Simulation summary

* Al1 Ga1 Se3 Te1 Zn1 [P1], Sb on the Te site (Sb_{Te}), 1/5 substitution: HSE06 substitution energy 1.5 eV
* Al5 Pt11 [P2/m], Pd on the Pt site (Pd_{Pt}) (site 1 of 7), 1/22 substitution: r²SCAN+SOC (remark: doubtful: it includes the strain energy of another functional's geometry) substitution energy 0.1 eV
* Cd4 Ge1 Se6 [Cc], Li on the Cd site (Li_{Cd}) (site 2 of 4), 1/16 substitution: r2SCAN substitution energy 0.2 eV
* Cu4 Sb1 Sn1 [F-43m], As on the Sn site (As_{Sn}), 1/4 substitution: r2SCAN substitution energy 0.3 eV
* Zn2SiO4-V [Imma], Au substituting for Si, 1 in 4: WC (remark: doubtful: it includes the strain energy of another functional's geometry) substitution energy 10.8 eV
* Al2 Rh1 Ru3 Ti2 [Pmm2], Fe on the Ru site (Fe_{Ru}) (next to 2 Al, 2 Rh, 4 Ru and 6 Ti), 1/12 substitution: PBEsol substitution energy 0.7 eV
* Ca1 Cl6 Cs1 Mn1 [C2], I on the Cl site (I_{Cl}) (site 1 of 3), 1/18 substitution: HSE06 substitution energy 0.9 eV
* Au7Zn [Fm-3m], Li substituting for Zn, 1 in 4: r2SCAN substitution energy -0.9 eV
* rock-salt CaO [Fm-3m], Au substituting for Ca, 1 in 16: SevenNet-0 (machine-learned potential) substitution energy 6.5 eV
* Ca2 Ni1 Sn2 [C2/m], Al on the Sn site (Al_{Sn}) (9-fold site), 1/12 substitution: vdW-DF-cx (remark: doubtful: it includes the strain energy of another functional's geometry) substitution energy 1.0 eV
* Bi1 Ga1 La1 Sb1 [P2₁], Sn on the Bi site (Sn_{Bi}), 1/8 substitution: HSE06 (remark: doubtful: it includes the strain energy of another functional's geometry) substitution energy 0.5 eV
* Sr2InSn [P21/m], Ca substituting for Sr (next to 4 In and 3 Sn), 1 in 16: HSE06 substitution energy 0.1 eV
* L12 VCo₃, Fe on the vanadium site (Fe_{V}), 1/8 substitution: BLYP (remark: doubtful: it includes the strain energy of another functional's geometry) substitution energy 0.3 eV
* Cu2 La1 O2 Te2 Y1 [P4mm], Br on the Te site (Br_{Te}) (site 1 of 2), 1/8 substitution: PBEsol substitution energy 0.1 eV
* Al1 Nb2 Ru4 Ti1 [R-3m], Hg on the Al site (Hg_{Al}), 1/4 substitution: r2SCAN substitution energy 2.5 eV
* Ba8Bi5Te [I-4], P substituting for Bi (site 2 of 2), 1 in 10: r2SCAN substitution energy 0.1 eV